Relaxed structures from a DFT study of Si on C's site at the Si core of the basal 90° Shockley partial in SiC (P63mc)

They can include metastable forms and reference structures, such as a clean host or a free molecule. Learned potentials proposed many of the starting structures, and made any amorphous part.

The defect in the dipole's cell (C447Si449, charge +1, net moment 1 μB), relaxed in r2SCAN:
896
Lattice="19.5304 -20.1947 -1.4829 17.7455 20.1947 1.5496 0 0 12.3107" pbc="T T T"
C 7.013 -2.979 -0.085
Si 5.337 -2.253 -0.104
C 19.108 -17.968 -0.033
Si 20.907 -17.344 -0.035
C 20.985 -15.451 -0.01
C 15.688 -15.42 -0.013
Si 17.466 -14.798 -0.008
Si 22.778 -14.829 -0.003
C 17.498 -12.906 0.014
C 22.814 -12.924 0.023
Si 15.737 -12.272 0.015
Si 21.042 -12.287 0.021
Si 26.388 -12.321 0.046
C 10.428 -10.412 0.024
C 15.734 -10.395 0.034
C 21.049 -10.392 0.041
Si 13.961 -9.776 0.033
Si 19.27 -9.76 0.041
Si 24.617 -9.753 0.048
C 8.647 -7.95 0.005
Si 10.418 -7.354 0.038
C 31.82 -5.322 0.032
Si 6.936 -4.852 -0.033
Si 28.186 -4.595 0.037
C 33.766 -2.812 0.006
Si 32.013 -2.155 0.001
C 26.397 -10.403 0.053
C 13.938 -7.899 0.052
C 19.245 -7.864 0.061
C 24.612 -7.833 0.063
C 29.981 -7.849 0.06
Si 15.692 -7.257 0.061
Si 21.015 -7.234 0.066
Si 26.397 -7.186 0.062
C 10.41 -5.507 0.062
C 15.639 -5.375 0.086
C 20.957 -5.341 0.088
C 26.38 -5.253 0.075
Si 12.136 -4.818 0.084
Si 17.385 -4.727 0.091
Si 22.723 -4.697 0.096
C 12.081 -2.934 0.132
C 17.269 -2.835 0.115
C 22.586 -2.8 0.141
C 28.182 -2.615 0.058
Si 15.474 -2.218 0.125
Si 20.767 -2.188 0.126
Si 26.218 -2.087 0.125
C 20.564 -0.302 0.143
Si 18.757 0.325 0.132
Si 10.319 -2.407 0.156
C 15.25 -0.333 0.152
Si 13.423 0.278 0.198
Si 24.023 0.381 0.176
C 25.841 -0.217 0.269
C 9.896 -0.574 0.452
C 8.31 -0.559 1.101
C 29.542 -0.19 1.324
C 4.442 -2.876 1.446
Si 7.891 -2.391 1.441
Si 2.721 -2.213 1.45
C 2.936 -0.318 1.411
Si 4.764 0.292 1.364
Si 31.415 0.408 1.441
C 4.941 2.183 1.429
Si 6.78 2.766 1.438
Si 18.252 -17.329 1.507
C 23.658 -15.473 1.531
C 18.329 -15.439 1.527
Si 14.836 -14.77 1.53
Si 20.113 -14.811 1.532
Si 7.766 -7.348 1.538
C 7.779 -5.494 1.521
C 31.003 -2.752 1.536
Si 34.692 -2.186 1.532
Si 29.196 -2.077 1.537
C 34.89 -0.29 1.495
Si 36.696 0.336 1.503
C 31.58 2.285 1.504
Si 33.367 2.89 1.514
Si 28.169 3.034 1.521
C 6.821 4.674 1.494
C 28.177 4.873 1.544
Si 29.948 5.459 1.539
Si 10.433 10.422 1.547
C 15.802 12.309 1.529
C 21.101 12.284 1.533
Si 17.587 12.931 1.527
Si 22.872 12.889 1.534
Si 12.247 12.965 1.531
C 17.649 14.825 1.505
C 22.91 14.764 1.51
Si 14.11 15.481 1.506
Si 19.44 15.452 1.5
C 19.562 17.349 1.469
Si 17.821 17.996 1.471
C 14.855 -12.891 1.55
C 20.15 -12.913 1.555
C 25.487 -12.948 1.577
Si 13.091 -12.265 1.552
Si 18.383 -12.281 1.556
Si 23.712 -12.297 1.567
C 13.086 -10.403 1.568
C 18.386 -10.393 1.576
C 23.724 -10.391 1.583
Si 11.312 -9.803 1.566
Si 16.612 -9.763 1.576
Si 21.941 -9.756 1.583
Si 27.291 -9.754 1.593
C 11.299 -7.943 1.577
C 16.584 -7.874 1.597
C 21.925 -7.85 1.601
C 27.296 -7.822 1.6
Si 13.051 -7.296 1.593
Si 18.347 -7.243 1.603
Si 23.704 -7.212 1.605
Si 29.084 -7.186 1.59
C 13.015 -5.424 1.619
C 18.287 -5.355 1.625
C 23.662 -5.309 1.625
C 29.099 -5.248 1.578
Si 9.541 -4.916 1.602
Si 14.747 -4.751 1.629
Si 20.044 -4.715 1.632
Si 30.929 -4.667 1.564
Si 25.444 -4.65 1.629
C 10.509 2.084 1.648
C 15.935 2.202 1.65
C 21.25 2.232 1.644
C 26.435 2.389 1.63
Si 12.302 2.768 1.647
Si 17.696 2.839 1.64
Si 22.983 2.885 1.64
C 12.237 4.67 1.604
C 17.613 4.727 1.611
C 22.92 4.764 1.609
Si 8.627 5.283 1.561
Si 14.02 5.329 1.603
Si 19.375 5.368 1.607
Si 24.661 5.437 1.595
C 8.636 7.214 1.555
C 13.993 7.237 1.578
C 19.339 7.259 1.583
C 24.642 7.303 1.577
C 29.953 7.324 1.56
Si 12.205 7.858 1.569
Si 17.557 7.88 1.578
Si 22.867 7.899 1.579
Si 28.179 7.928 1.563
C 12.21 9.77 1.55
C 17.551 9.771 1.556
C 22.856 9.768 1.562
Si 15.777 10.406 1.55
Si 21.088 10.399 1.555
Si 26.396 10.384 1.565
C 9.557 -3.087 1.666
C 14.646 -2.859 1.661
C 19.917 -2.822 1.659
C 25.353 -2.742 1.669
Si 12.863 -2.26 1.681
Si 18.111 -2.202 1.657
Si 23.478 -2.161 1.668
C 17.913 -0.316 1.671
C 23.232 -0.276 1.716
Si 16.099 0.309 1.683
Si 21.413 0.342 1.68
C 12.574 -0.378 1.764
Si 26.558 0.561 1.813
Si 10.703 0.185 1.891
Si 7.494 0.206 2.747
C 5.623 -0.36 2.874
Si 28.906 0.578 2.87
C 19.108 -17.968 3.042
Si 20.908 -17.344 3.042
Si 6.936 -4.852 3.045
C 7.013 -2.979 2.993
Si 5.337 -2.253 2.974
C 32.234 -0.26 2.982
Si 2.082 0.322 2.958
Si 34.048 0.354 3.024
C 7.686 2.104 2.967
C 2.245 2.213 2.981
C 34.207 2.243 3.05
Si 4.06 2.825 2.976
Si 5.931 5.33 3.034
C 14.984 14.839 3.046
C 20.293 14.807 3.044
Si 22.074 15.423 3.04
Si 16.788 15.464 3.041
C 16.911 17.363 3.018
C 20.986 -15.451 3.066
C 15.69 -15.42 3.065
Si 17.467 -14.797 3.07
Si 22.779 -14.828 3.073
C 17.499 -12.906 3.091
C 22.814 -12.922 3.1
Si 15.737 -12.271 3.093
Si 21.042 -12.286 3.098
Si 26.389 -12.319 3.123
C 10.427 -10.412 3.102
C 15.734 -10.394 3.111
C 21.05 -10.391 3.117
C 26.398 -10.399 3.129
Si 13.961 -9.776 3.111
Si 19.271 -9.759 3.118
Si 24.618 -9.751 3.126
C 8.646 -7.95 3.083
C 13.938 -7.899 3.129
C 19.247 -7.863 3.138
C 24.614 -7.831 3.141
C 29.977 -7.834 3.128
Si 10.418 -7.354 3.115
Si 15.692 -7.258 3.138
Si 21.019 -7.232 3.143
Si 26.399 -7.184 3.143
C 10.41 -5.507 3.139
C 31.82 -5.319 3.103
Si 28.186 -4.596 3.115
C 33.747 -2.81 3.07
C 28.177 -2.62 3.081
Si 31.98 -2.155 3.057
C 28.998 2.404 3.052
Si 9.545 2.69 3.139
Si 30.775 2.958 3.054
C 9.528 4.624 3.118
C 14.934 4.709 3.148
C 20.275 4.739 3.149
C 25.548 4.833 3.133
C 30.809 4.822 3.076
Si 11.32 5.293 3.133
Si 16.707 5.354 3.144
Si 22.027 5.386 3.144
Si 27.299 5.479 3.092
C 11.311 7.216 3.11
C 16.671 7.252 3.12
C 21.995 7.269 3.121
C 27.294 7.333 3.1
Si 9.53 7.858 3.095
Si 14.885 7.87 3.114
Si 20.218 7.886 3.118
Si 25.518 7.918 3.112
C 9.536 9.78 3.084
C 14.884 9.77 3.093
C 20.208 9.768 3.097
C 25.51 9.776 3.106
Si 13.107 10.41 3.087
Si 18.439 10.404 3.091
Si 23.737 10.389 3.098
C 13.132 12.324 3.07
C 18.46 12.299 3.069
C 23.739 12.261 3.079
Si 14.925 12.941 3.066
Si 20.236 12.919 3.067
C 15.638 -5.375 3.163
C 20.964 -5.338 3.164
C 26.384 -5.258 3.157
Si 12.136 -4.818 3.162
Si 17.384 -4.728 3.168
Si 22.732 -4.695 3.171
C 12.081 -2.934 3.21
C 17.265 -2.836 3.192
C 22.615 -2.798 3.2
Si 10.319 -2.407 3.234
Si 15.472 -2.219 3.202
Si 20.782 -2.189 3.195
Si 26.248 -2.097 3.206
C 15.249 -0.334 3.229
C 20.577 -0.303 3.213
Si 18.763 0.324 3.205
C 13.243 2.17 3.199
C 18.604 2.216 3.181
C 23.873 2.266 3.186
Si 15.015 2.818 3.183
Si 20.353 2.855 3.177
Si 25.572 2.979 3.181
Si 13.422 0.278 3.276
Si 24.057 0.387 3.26
C 25.931 -0.215 3.366
C 9.896 -0.574 3.53
C 8.309 -0.559 4.178
C 29.629 -0.194 4.396
Si 4.764 0.292 4.442
C 4.442 -2.876 4.525
Si 7.891 -2.391 4.519
Si 2.721 -2.213 4.528
C 2.937 -0.318 4.489
Si 31.439 0.396 4.517
C 4.941 2.183 4.506
Si 6.78 2.766 4.515
C 19.566 17.349 4.546
Si 17.827 17.995 4.547
C 18.017 19.892 4.521
Si 18.255 -17.328 4.584
C 23.658 -15.472 4.608
C 18.331 -15.438 4.605
Si 14.838 -14.767 4.608
Si 20.114 -14.81 4.609
C 14.857 -12.888 4.628
C 20.151 -12.912 4.632
Si 13.092 -12.266 4.631
Si 18.384 -12.28 4.633
Si 23.712 -12.297 4.644
C 13.086 -10.403 4.646
Si 11.312 -9.803 4.644
Si 7.766 -7.348 4.615
C 7.779 -5.494 4.598
Si 30.934 -4.668 4.64
C 31.013 -2.758 4.606
Si 34.693 -2.186 4.598
Si 29.215 -2.069 4.556
C 34.891 -0.29 4.564
Si 36.696 0.336 4.576
C 31.589 2.282 4.581
Si 33.37 2.89 4.593
Si 28.161 3.046 4.617
C 6.821 4.674 4.571
C 28.177 4.883 4.619
Si 8.627 5.283 4.638
Si 29.949 5.463 4.621
C 8.635 7.214 4.632
C 29.953 7.327 4.638
Si 12.204 7.859 4.647
Si 28.179 7.928 4.642
C 12.208 9.773 4.627
C 17.552 9.771 4.634
C 22.857 9.768 4.639
Si 10.431 10.429 4.621
Si 15.778 10.405 4.628
Si 21.089 10.399 4.633
Si 26.396 10.384 4.643
C 15.805 12.307 4.607
C 21.101 12.284 4.611
Si 17.589 12.93 4.604
Si 22.872 12.889 4.612
Si 12.246 12.967 4.605
C 17.651 14.823 4.582
C 22.91 14.764 4.588
Si 14.108 15.482 4.58
Si 19.442 15.452 4.577
C 25.487 -12.948 4.654
C 18.386 -10.393 4.652
C 23.724 -10.39 4.66
Si 16.612 -9.763 4.654
Si 21.941 -9.756 4.66
Si 27.291 -9.754 4.672
C 11.3 -7.943 4.655
C 16.584 -7.874 4.673
C 21.925 -7.85 4.679
C 27.297 -7.821 4.679
Si 13.051 -7.296 4.67
Si 18.347 -7.243 4.679
Si 23.704 -7.212 4.684
Si 29.085 -7.185 4.665
C 13.015 -5.424 4.697
C 18.288 -5.355 4.701
C 23.663 -5.309 4.704
C 29.101 -5.248 4.652
Si 9.541 -4.916 4.679
Si 14.747 -4.751 4.706
Si 20.044 -4.715 4.706
Si 25.445 -4.648 4.708
C 9.557 -3.087 4.744
C 14.646 -2.859 4.739
C 19.918 -2.822 4.725
C 25.353 -2.742 4.739
Si 18.112 -2.202 4.729
Si 23.482 -2.162 4.739
C 17.913 -0.316 4.743
Si 21.419 0.343 4.75
C 10.509 2.084 4.726
C 15.935 2.202 4.726
C 21.251 2.231 4.72
C 26.433 2.395 4.721
Si 12.302 2.768 4.724
Si 17.696 2.839 4.715
Si 22.985 2.883 4.723
C 12.237 4.67 4.681
C 17.613 4.727 4.687
C 22.921 4.763 4.686
Si 14.019 5.33 4.68
Si 19.375 5.368 4.683
Si 24.662 5.435 4.674
C 13.992 7.237 4.656
C 19.339 7.259 4.659
C 24.643 7.302 4.654
Si 17.558 7.88 4.655
Si 22.867 7.898 4.656
Si 12.863 -2.26 4.759
C 12.574 -0.378 4.841
C 23.243 -0.278 4.785
Si 16.099 0.309 4.758
Si 10.703 0.185 4.969
Si 26.641 0.558 4.983
Si 7.494 0.206 5.825
Si 28.856 0.592 5.89
C 5.622 -0.36 5.953
Si 2.08 0.322 6.036
C 7.686 2.104 6.045
C 19.109 -17.968 6.121
Si 20.908 -17.344 6.12
C 20.986 -15.451 6.144
C 15.695 -15.415 6.142
Si 17.469 -14.795 6.148
Si 6.936 -4.851 6.123
C 7.013 -2.979 6.071
C 33.772 -2.815 6.137
C 28.193 -2.601 6.095
Si 5.337 -2.253 6.052
Si 32.022 -2.154 6.116
C 32.265 -0.26 6.057
Si 34.06 0.355 6.1
C 2.245 2.213 6.059
C 34.214 2.244 6.127
C 29.015 2.425 6.119
Si 4.06 2.825 6.053
Si 30.777 2.963 6.128
Si 5.931 5.33 6.111
C 13.132 12.324 6.145
C 18.46 12.299 6.147
Si 14.925 12.94 6.141
Si 20.236 12.919 6.145
C 14.984 14.838 6.12
C 20.293 14.807 6.122
Si 22.074 15.423 6.118
Si 16.788 15.464 6.116
C 16.912 17.363 6.088
Si 22.779 -14.828 6.15
C 17.501 -12.904 6.169
C 22.814 -12.924 6.176
Si 15.738 -12.271 6.17
Si 21.042 -12.287 6.175
Si 26.388 -12.321 6.2
C 10.427 -10.413 6.18
C 15.735 -10.394 6.189
C 21.049 -10.392 6.194
C 26.397 -10.403 6.205
Si 13.962 -9.775 6.189
Si 19.27 -9.76 6.195
Si 24.618 -9.753 6.204
C 8.646 -7.95 6.16
C 13.938 -7.899 6.207
C 19.245 -7.864 6.215
C 29.983 -7.851 6.195
C 24.613 -7.832 6.22
Si 10.418 -7.355 6.193
Si 15.692 -7.257 6.216
Si 21.015 -7.233 6.22
Si 26.399 -7.182 6.224
C 10.41 -5.507 6.217
C 15.639 -5.375 6.24
C 20.958 -5.341 6.24
C 31.822 -5.324 6.178
C 26.384 -5.248 6.24
Si 12.136 -4.818 6.24
Si 17.385 -4.727 6.245
Si 22.724 -4.697 6.246
Si 28.192 -4.588 6.189
Si 9.545 2.69 6.216
C 9.528 4.623 6.196
C 14.935 4.709 6.225
C 20.273 4.74 6.225
C 25.545 4.834 6.215
C 30.815 4.829 6.152
Si 11.32 5.293 6.21
Si 16.707 5.354 6.221
Si 22.025 5.389 6.219
Si 27.299 5.474 6.174
C 11.311 7.216 6.188
C 16.672 7.251 6.197
C 21.994 7.271 6.197
C 27.294 7.33 6.18
Si 9.53 7.858 6.171
Si 14.885 7.87 6.191
Si 20.218 7.886 6.195
Si 25.518 7.917 6.19
C 9.536 9.779 6.158
C 14.884 9.77 6.17
C 20.208 9.769 6.175
C 25.51 9.775 6.183
Si 13.108 10.41 6.163
Si 18.439 10.404 6.169
Si 23.737 10.389 6.176
C 23.739 12.26 6.156
C 12.081 -2.934 6.288
C 17.269 -2.835 6.268
C 22.588 -2.8 6.259
Si 10.319 -2.407 6.312
Si 15.474 -2.218 6.279
Si 20.769 -2.188 6.262
Si 26.216 -2.078 6.289
C 15.251 -0.334 6.306
C 20.57 -0.302 6.28
Si 18.76 0.325 6.277
C 13.244 2.17 6.276
C 18.601 2.217 6.257
C 23.865 2.265 6.269
Si 15.016 2.818 6.26
Si 20.349 2.855 6.253
Si 25.568 2.975 6.259
Si 13.423 0.278 6.353
Si 24.042 0.375 6.351
C 25.843 -0.221 6.457
C 9.896 -0.574 6.607
C 8.31 -0.559 7.256
C 29.671 -0.12 7.425
Si 29.359 -1.966 7.469
Si 4.763 0.293 7.52
C 4.441 -2.875 7.602
Si 7.891 -2.391 7.597
Si 2.719 -2.213 7.605
C 2.934 -0.318 7.567
C 34.892 -0.289 7.646
Si 31.451 0.421 7.576
C 4.94 2.183 7.584
Si 6.78 2.766 7.593
C 6.821 4.674 7.648
C 19.562 17.349 7.624
Si 17.822 17.996 7.624
C 18.013 19.893 7.598
Si 18.255 -17.328 7.663
C 23.658 -15.473 7.686
C 18.332 -15.438 7.683
Si 14.837 -14.77 7.684
Si 20.115 -14.81 7.687
C 14.857 -12.89 7.705
C 20.152 -12.912 7.71
C 25.487 -12.95 7.731
Si 13.092 -12.266 7.707
Si 18.385 -12.28 7.711
Si 23.711 -12.301 7.72
C 13.087 -10.403 7.724
C 18.387 -10.393 7.73
C 23.721 -10.397 7.735
Si 11.312 -9.803 7.721
Si 16.612 -9.762 7.732
Si 21.938 -9.759 7.737
Si 27.29 -9.761 7.747
C 11.3 -7.943 7.732
Si 7.766 -7.348 7.693
Si 13.051 -7.296 7.748
Si 29.091 -7.213 7.728
C 7.779 -5.494 7.676
C 29.112 -5.3 7.706
Si 30.933 -4.67 7.711
C 31.072 -2.759 7.651
Si 34.688 -2.185 7.679
Si 36.695 0.336 7.656
C 31.604 2.297 7.655
Si 33.377 2.896 7.669
Si 28.17 3.024 7.69
C 28.179 4.87 7.701
Si 8.627 5.283 7.716
Si 24.658 5.438 7.75
Si 29.949 5.458 7.698
C 8.636 7.214 7.709
C 13.993 7.236 7.733
C 19.339 7.259 7.737
C 24.641 7.305 7.732
C 29.953 7.324 7.716
Si 12.206 7.858 7.724
Si 17.558 7.88 7.733
Si 22.866 7.899 7.733
Si 28.179 7.927 7.719
C 12.211 9.77 7.705
C 17.551 9.771 7.712
C 22.856 9.769 7.717
Si 10.434 10.421 7.693
Si 15.777 10.406 7.705
Si 21.088 10.399 7.711
Si 26.396 10.384 7.721
C 15.802 12.309 7.685
C 21.1 12.284 7.689
Si 17.587 12.931 7.682
Si 22.872 12.889 7.69
Si 12.248 12.964 7.68
C 17.649 14.824 7.66
C 22.91 14.764 7.666
Si 14.112 15.48 7.655
Si 19.44 15.452 7.655
C 16.584 -7.874 7.751
C 21.919 -7.855 7.755
C 27.294 -7.835 7.755
Si 18.346 -7.243 7.757
Si 23.695 -7.22 7.761
C 13.016 -5.423 7.775
C 18.287 -5.355 7.779
C 23.648 -5.319 7.78
Si 9.541 -4.916 7.757
Si 14.748 -4.751 7.784
Si 20.043 -4.715 7.784
Si 25.423 -4.657 7.789
C 9.557 -3.087 7.822
C 14.647 -2.859 7.816
C 19.922 -2.82 7.805
C 25.261 -2.749 7.794
Si 12.864 -2.26 7.836
Si 18.114 -2.201 7.808
Si 23.426 -2.159 7.8
C 17.915 -0.315 7.82
Si 16.1 0.31 7.835
Si 21.394 0.344 7.826
C 10.51 2.084 7.803
C 15.935 2.202 7.803
C 21.238 2.234 7.796
C 26.437 2.38 7.795
Si 12.303 2.768 7.802
Si 17.695 2.839 7.793
Si 22.969 2.892 7.794
C 12.237 4.67 7.759
C 17.613 4.727 7.765
C 22.915 4.77 7.761
Si 14.02 5.329 7.758
Si 19.375 5.368 7.76
C 12.575 -0.378 7.919
C 23.187 -0.273 7.861
Si 10.704 0.185 8.047
Si 26.611 0.532 8.051
Si 7.494 0.206 8.902
C 5.622 -0.36 9.03
Si 28.854 0.517 8.981
C 7.013 -2.979 9.149
Si 5.336 -2.253 9.129
C 32.25 -0.249 9.137
Si 2.079 0.322 9.115
C 7.686 2.104 9.122
C 2.244 2.213 9.137
Si 4.059 2.825 9.131
C 19.107 -17.968 9.2
Si 20.907 -17.344 9.199
C 20.985 -15.451 9.223
C 15.695 -15.416 9.22
Si 17.469 -14.795 9.225
Si 22.778 -14.829 9.229
C 17.5 -12.904 9.246
Si 15.737 -12.272 9.248
C 8.647 -7.95 9.238
Si 6.936 -4.851 9.2
C 33.753 -2.808 9.226
Si 28.106 -2.528 9.21
Si 31.993 -2.141 9.21
Si 34.052 0.356 9.179
C 34.215 2.246 9.206
C 29.015 2.381 9.202
Si 30.774 2.949 9.204
C 30.813 4.82 9.23
Si 5.931 5.329 9.189
Si 27.297 5.473 9.246
Si 9.531 7.857 9.249
C 9.538 9.779 9.236
C 14.884 9.771 9.248
Si 13.106 10.411 9.241
Si 18.438 10.404 9.247
C 13.129 12.325 9.224
C 18.459 12.3 9.225
C 23.739 12.26 9.234
Si 14.923 12.942 9.22
Si 20.236 12.919 9.223
C 14.981 14.841 9.2
C 20.292 14.808 9.2
Si 22.073 15.423 9.196
Si 16.786 15.465 9.195
C 16.908 17.363 9.17
C 22.814 -12.924 9.255
Si 21.042 -12.288 9.254
Si 26.388 -12.322 9.278
C 10.427 -10.413 9.257
C 15.734 -10.395 9.266
C 21.049 -10.393 9.273
C 26.395 -10.405 9.284
Si 13.962 -9.776 9.267
Si 19.27 -9.76 9.274
Si 24.609 -9.765 9.281
C 13.938 -7.899 9.285
C 19.244 -7.864 9.293
C 24.595 -7.857 9.296
C 29.977 -7.844 9.283
Si 10.418 -7.354 9.271
Si 15.692 -7.257 9.293
Si 21.014 -7.235 9.298
Si 26.373 -7.222 9.298
C 10.411 -5.507 9.295
C 15.64 -5.374 9.318
C 20.956 -5.341 9.32
C 26.339 -5.324 9.313
C 31.817 -5.315 9.259
Si 12.136 -4.818 9.318
Si 28.169 -4.786 9.268
Si 17.385 -4.727 9.323
Si 22.721 -4.698 9.326
C 17.27 -2.834 9.347
Si 20.769 -2.186 9.35
C 18.598 2.217 9.337
C 23.84 2.289 9.34
Si 9.545 2.69 9.294
Si 15.016 2.818 9.338
Si 20.346 2.856 9.332
Si 25.558 2.975 9.322
C 9.528 4.623 9.273
C 14.935 4.709 9.303
C 20.272 4.741 9.304
C 25.542 4.834 9.288
Si 11.32 5.293 9.288
Si 16.707 5.354 9.299
Si 22.024 5.389 9.298
C 11.311 7.215 9.265
C 16.672 7.252 9.275
C 21.994 7.272 9.276
C 27.293 7.33 9.256
Si 14.885 7.87 9.269
Si 20.217 7.887 9.273
Si 25.518 7.918 9.267
C 20.207 9.769 9.253
C 25.51 9.775 9.261
Si 23.736 10.389 9.253
C 12.082 -2.933 9.365
C 22.594 -2.799 9.356
Si 10.319 -2.407 9.389
Si 15.475 -2.218 9.357
Si 25.938 -1.992 9.378
C 15.252 -0.333 9.384
C 20.561 -0.3 9.367
Si 13.424 0.278 9.431
Si 18.756 0.325 9.36
Si 23.972 0.413 9.417
C 13.244 2.17 9.354
C 25.729 -0.151 9.522
C 9.896 -0.574 9.685
C 8.31 -0.559 10.333
C 2.935 -0.318 10.644
C 29.69 -0.144 10.584
Si 4.763 0.293 10.597
Si 18.253 -17.328 10.742
C 4.441 -2.875 10.68
Si 7.891 -2.391 10.674
Si 2.719 -2.213 10.683
C 34.88 -0.288 10.73
Si 36.691 0.336 10.737
Si 31.455 0.416 10.675
C 4.94 2.183 10.662
C 31.605 2.294 10.738
Si 6.78 2.766 10.67
Si 33.376 2.896 10.747
C 6.821 4.674 10.726
C 17.648 14.825 10.738
C 22.91 14.764 10.744
Si 14.107 15.486 10.735
Si 19.44 15.452 10.733
C 19.561 17.35 10.702
Si 17.821 17.996 10.703
C 18.011 19.893 10.679
C 23.658 -15.473 10.764
C 18.33 -15.439 10.761
Si 14.836 -14.769 10.761
Si 20.114 -14.811 10.765
C 14.856 -12.89 10.783
C 20.151 -12.913 10.788
C 25.487 -12.95 10.81
Si 13.091 -12.266 10.784
Si 18.384 -12.281 10.789
Si 23.711 -12.301 10.801
C 13.086 -10.403 10.801
C 18.386 -10.393 10.809
C 23.721 -10.397 10.819
Si 11.312 -9.803 10.799
Si 16.612 -9.763 10.81
Si 21.938 -9.759 10.816
Si 27.29 -9.762 10.828
C 11.3 -7.943 10.81
C 16.584 -7.874 10.83
C 21.919 -7.855 10.835
C 27.294 -7.836 10.834
Si 7.766 -7.348 10.771
Si 13.051 -7.296 10.826
Si 18.346 -7.243 10.836
Si 23.695 -7.22 10.838
Si 29.089 -7.213 10.835
C 7.779 -5.494 10.754
C 29.109 -5.297 10.832
Si 9.541 -4.916 10.835
Si 30.934 -4.673 10.801
C 31.074 -2.765 10.796
Si 34.684 -2.185 10.761
Si 28.165 3.03 10.75
C 12.237 4.67 10.837
C 17.613 4.727 10.844
C 22.915 4.771 10.844
C 28.179 4.873 10.773
Si 8.627 5.283 10.794
Si 14.02 5.329 10.836
Si 19.375 5.368 10.839
Si 24.659 5.437 10.826
Si 29.949 5.459 10.771
C 8.636 7.214 10.787
C 13.993 7.237 10.811
C 19.339 7.26 10.816
C 24.642 7.304 10.81
C 29.953 7.324 10.793
Si 12.205 7.858 10.802
Si 17.557 7.88 10.811
Si 22.866 7.899 10.812
Si 28.179 7.927 10.796
C 12.209 9.771 10.783
C 17.551 9.771 10.789
C 22.856 9.768 10.795
Si 10.432 10.423 10.776
Si 15.777 10.406 10.783
Si 21.088 10.399 10.788
Si 26.396 10.383 10.798
C 15.802 12.309 10.763
C 21.1 12.284 10.766
Si 17.587 12.931 10.76
Si 22.872 12.889 10.768
Si 12.244 12.968 10.76
C 13.016 -5.423 10.852
C 18.287 -5.355 10.858
C 23.647 -5.318 10.86
Si 14.748 -4.751 10.862
Si 20.043 -4.715 10.864
Si 25.423 -4.66 10.86
C 9.557 -3.087 10.899
C 14.647 -2.859 10.894
C 19.921 -2.82 10.889
C 25.26 -2.75 10.935
Si 12.864 -2.26 10.914
Si 18.113 -2.201 10.888
Si 23.423 -2.159 10.92
Si 29.355 -1.988 10.917
C 17.913 -0.315 10.903
Si 16.099 0.31 10.915
Si 21.389 0.344 10.916
C 10.51 2.084 10.881
C 15.935 2.202 10.883
C 21.238 2.235 10.878
C 26.427 2.4 10.861
Si 12.303 2.767 10.88
Si 17.695 2.839 10.872
Si 22.969 2.894 10.875
C 12.575 -0.378 10.996
C 23.183 -0.273 10.951
Si 10.704 0.185 11.125
Si 26.601 0.553 11.067
Si 7.494 0.206 11.98
Si 28.832 0.579 12.024
C 5.622 -0.36 12.107
C 32.239 -0.259 12.236
Si 2.08 0.322 12.192
C 7.686 2.104 12.2
C 2.244 2.213 12.215
Si 4.059 2.825 12.209
C 16.905 17.365 12.248
Si 34.049 0.357 12.27
C 34.21 2.245 12.287
C 29.004 2.41 12.278
Si 30.771 2.957 12.276
C 30.812 4.823 12.307
Si 5.931 5.329 12.267
Si 27.3 5.473 12.322
C 11.311 7.215 12.343
C 27.294 7.329 12.333
Si 9.531 7.857 12.327
Si 14.884 7.871 12.347
Si 25.518 7.917 12.345
C 9.538 9.779 12.317
C 14.883 9.771 12.326
C 20.207 9.769 12.331
C 25.51 9.775 12.339
Si 13.106 10.411 12.319
Si 18.438 10.404 12.324
Si 23.737 10.389 12.331
C 13.129 12.326 12.302
C 18.459 12.3 12.302
C 23.739 12.26 12.312
Si 14.923 12.943 12.298
Si 20.236 12.919 12.301
C 14.98 14.842 12.278
C 20.292 14.808 12.277
Si 22.073 15.423 12.273
Si 16.785 15.465 12.273
C 13.243 2.17 12.432
C 18.6 2.217 12.416
C 23.864 2.268 12.416
Si 9.545 2.69 12.372
Si 15.016 2.818 12.416
Si 20.348 2.856 12.412
Si 25.564 2.981 12.391
C 9.528 4.623 12.351
C 14.935 4.709 12.381
C 20.273 4.74 12.384
C 25.545 4.836 12.368
Si 11.32 5.293 12.366
Si 16.707 5.354 12.377
Si 22.025 5.39 12.378
C 16.671 7.252 12.353
C 21.994 7.272 12.355
Si 20.217 7.887 12.351
C 18.012 19.893 13.756
